compound; system; functional; remark; result
a-SiO2 (4.1 OH/nm²); "reaction Co(CO)3(NO) → Co(CO)2(NO)* + CO at a full inhibitor layer of (dimethylamino)trimethylsilane (bound by SiMe3(NMe2) + H* → SiC3H9* + C2H7N; 2.8 per nm²), 1.45 nm² periodic slab model"; r2SCAN+rVV10; "one patch of a glass that a learned potential made; the slab has a lower form"; "Bader net atomic charge of the reacting O at the saddle point -1.67 e; Bader net atomic charge of the reacting Co at the saddle point 0.80 e; Bader net atomic charge of the reacting C at the saddle point 1.20 e"
a-HfO2 (6.7 OH/nm²); "reaction O-H* + HfCl4 → O-HfCl3* + HCl at a full inhibitor layer of 1,3-dimethylimidazol-2-ylidene (bound by IMe + H* → C5H9N2*; 0.8 per nm²), 1.19 nm² surface unit cell, gas-phase pressure of 10 Pa"; transition-state theory on rev-vdW-DF2//r2SCAN+rVV10; "not checked against measurements; from a constrained structure, not a true saddle; one patch of a glass that a learned potential made; the products lie above the transition state; with estimated vibrations"; "kB T² d ln k/dT for the reaction from the adsorbed state at 250 °C 1.33 eV; log10[k(250 °C)/s⁻¹] for the adsorbed precursor state reacting 0.3; base-10 logarithm of the reactive sticking coefficient, 250 °C 0.0"
bare TiN(100); "reaction Mo(CO)6 → Mo(CO)5* + CO* at a full inhibitor layer of benzenethiol (bound by PhSH → C6H5S* + ½ H2; 2.8 per nm²), less one molecule per cell,, 1.78 nm² cell"; optB88-vdW//r2SCAN+rVV10; "not checked against measurements; its electronic state is in doubt; the inhibitors move aside, over an unknown barrier"; ETS − EIS, with the adsorbed state as initial state (IS) 1.05 eV